- NbCuZn intermetallic [No. 187], on the lattice of NbIrZn: revTPSS density of states within about 0.2 eV of the Fermi level 0.668 states/eV per atom, mean Fermi velocity 3.174 10⁵ m/s
- InGa3Te2S2 [No. 156], at 3 GPa: PBE0-1/3 calculated smallest direct gap 1.874 eV